Relaxed structures from a DFT study of the gas-phase abstraction Hf(CH3O)4 + O → Hf(CH3O)3(HCHO) + OH

They can include metastable forms and fragments. Learned potentials proposed many of the starting structures.

The products' complex (4 C, 12 H, 1 Hf and 5 O atoms, triplet), relaxed in ωB97X-D3(BJ):
22
pbc="F F F"
Hf -0.284 -0.582 -0.17
C 1.036 0.204 -3.071
H 2.14 0.249 -3.09
H 0.648 1.125 -3.54
H 0.715 -0.658 -3.683
O 0.571 0.086 -1.76
C -2.095 2.054 -0.173
H -2.029 2.836 0.605
H -3.161 1.928 -0.436
H -1.563 2.423 -1.07
O -1.553 0.85 0.291
C 2.601 -0.619 1.196
H 2.895 0.078 2.003
H 3.046 -0.251 0.253
H 3.046 -1.604 1.422
O 1.206 -0.713 1.11
C -1.244 -0.585 3.063
H -0.192 -0.506 3.4
H -1.571 -3.048 -0.525
H -1.77 0.382 2.931
O -1.377 -1.373 2.019
O -1.065 -2.276 -0.772

The reactants' complex (4 C, 12 H, 1 Hf and 5 O atoms, triplet), relaxed in ωB97X-D3(BJ):
22
pbc="F F F"
Hf 0.141 -0.016 0.14
C 1.035 -2.578 -1.957
H 0.97 -3.533 -1.409
H 2.066 -2.446 -2.326
H 0.354 -2.624 -2.825
O 0.656 -1.508 -1.145
C -2.45 1.063 -1.638
H -2.322 2.111 -1.963
H -3.4 0.994 -1.077
H -2.543 0.435 -2.543
O -1.379 0.652 -0.852
C 2.149 2.618 0.366
H 1.713 3.469 -0.188
H 3.158 2.424 -0.041
H 2.26 2.917 1.424
O 1.344 1.487 0.251
C -1.152 -0.818 3.089
H -2.252 -0.709 3.058
H -0.76 -0.127 3.857
H -0.919 -1.85 3.407
O -0.591 -0.547 1.843
O 1.923 -1.411 0.529
